a PbHgLa2Si2(010) slab (Imm2) (d_slab = 9.1 Å) was studied in DFT (LDA), where its E_vac − EF equals 3.41 eV.
Within r2SCAN+rVV10, a Heusler InAu2Sc(110) slab (d_slab = 9.5 Å) is found to have an E_vac − EF of 4.31 eV.
Within vdW-DF-cx, a film with its surfaces parallel to the (100) planes of ordered Ga0.25Al0.75 (approximately 13 Å thick, {211} in cubic notation) is found to have an E_vac − EF of 4.29 eV.
Within DFT (LDA), the (110) surface of TiTaSi4 (F222) (6.2 Å film) is found to have an E_vac − EF of 4.47 eV.
Within DFT (LDA), the (101) surface of PtCuAl4 (P4/mmm) (10.1 Å film) is found to have an E_vac − EF of 4.27 eV.
A film with its surfaces parallel to the (111) planes of IrSi2 (roughly 10 Å in thickness, outermost Si sites occupied by Ge) was studied in DFT-PBEsol (remark: doubtful), where its E_vac − EF equals 4.63 eV.
Within DFT-PBE, a layered lithium cobalt dioxide(11-20) slab (d_slab = 8.5 Å) is found to have an E_vac − EF of 4.40 eV. In experiments on LiCoO2 (R-3m), the work function is 4.36 eV (p-type).
an ordered Ba0.5Ca0.5Si2(110) slab (C2221) (d_slab = 13.0 Å) was studied in DFT-PBE, where its E_vac − EF equals 2.35 eV.
Within DFT (LDA), a two-dimensional crystal of α-argentic fluoride (2L) is found to have an E_vac − EF of 7.29 eV.
Within DFT (r2SCAN), a NiCoGeSi(001) slab (P21/m) (d_slab = 17.6 Å) is found to have an E_vac − EF of 4.37 eV.
a niobium monophosphide(110) slab (I41md) (d_slab = 8.2 Å) was studied in DFT-PBE, where its E_vac − EF equals 3.95 eV.
a lithium iron arsenide(100) slab (P4/nmm) (d_slab = 3.8 Å) was studied in DFT-PBE, where its E_vac − EF equals 4.16 eV.
A sheet of VSnS3Se (P21/m) (1 layer) was studied in r2SCAN+rVV10 (remark: doubtful), where its E_vac − EF equals 5.95 eV.
Within PBE+D3(BJ), a two-dimensional crystal of TiHfS2Se2 (Pm) (2L) is found to have an E_vac − EF of 5.51 eV.
Within DFT (r2SCAN), a WTi(100) slab (Cmmm) (d_slab = 9.4 Å) is found to have an E_vac − EF of 3.82 eV.
Within PBE+D3(BJ)+SOC, an AuLiO(100) slab (I4/mmm) (d_slab = 4.6 Å) is found to have an E_vac − EF of 5.20 eV.
A sheet of TiSnSSe3 (Pm) (1 layer) was studied in DFT (LDA), where its E_vac − EF equals 5.93 eV.
Within DFT-PBEsol, the (100) surface of MgAlB4 (Immm) (4.6 Å film) is found to have an E_vac − EF of 4.71 eV.
Within DFT (LDA), a two-dimensional crystal of SnZrS2Se2 (Pm) (1L) (remark: doubtful) is found to have an E_vac − EF of 6.17 eV.
A (11-20) film of Bi (about 9 Å thick, with Ge for the outermost Bi) was studied in PBE+SOC, where its E_vac − EF equals 4.25 eV.
Within DFT-PBEsol, an elemental selenium(110) slab (Pbam) (d_slab = 18.1 Å) is found to have an E_vac − EF of 4.97 eV. In the lab, Se (gray, P3121) shows a work function of 5.9 eV (listed as electronic, not thermal, work function).
A film with its surfaces parallel to the (10-10) planes of MoTaN2 (thickness: approx. 8 Å) was studied in DFT-PBEsol, where its E_vac − EF equals 4.40 eV.
Within DFT-PBEsol, a (11-20) film of WTiC2 (about 8 Å thick ({110} on the underlying cubic axes), with Nb for the outermost Ti) is found to have an E_vac − EF of 4.38 eV.
Within vdW-DF-C09, a two-dimensional crystal of 3R-Nb2CS2 (1L) is found to have an E_vac − EF of 5.53 eV.
Within optB88-vdW, the (100) surface of Te (Cmmm) (9.0 Å film) is found to have an E_vac − EF of 5.07 eV. Experiment gives Te (P3121) a work function of 4.8 eV (approximate value).
Within DFT-PBEsol, an InCd3(010) slab (Immm) (d_slab = 11.1 Å) is found to have an E_vac − EF of 3.85 eV.
A two-dimensional crystal of 2H-lanthanum(II) bromide (2L) was studied in DFT (LDA), where its E_vac − EF equals 4.57 eV.
Within DFT-PBE, a bcc elemental tantalum(110) slab (d_slab = 13.9 Å) is found to have an E_vac − EF of 4.92 eV. In the lab, the (110) surface of Ta (Im-3m) shows a work function of 4.8 eV (bcc, single crystal, (110) face, thermionic emission).
a TaLaSr2As4(100) slab (C2/m) (d_slab = 21.4 Å) was studied in DFT (r2SCAN), where its E_vac − EF equals 1.62 eV.
The (11-20) surface of ZrWN2 (P-6m2) (5.5 Å film) was studied in DFT-PBEsol, where its E_vac − EF equals 3.20 eV.
Within DFT-PBEsol, a substitutional F impurity (FC) in a sheet of carbon (1 out of 32) (remark: doubtful: the k-mesh, or the interpolation on it, may be too coarse) is found to have an E_vac − EF of 4.88 eV.
The (111) surface of fluorite-type PtAl2 (Fm-3m) (10.2 Å film) was studied in PW91, where its E_vac − EF equals 4.22 eV.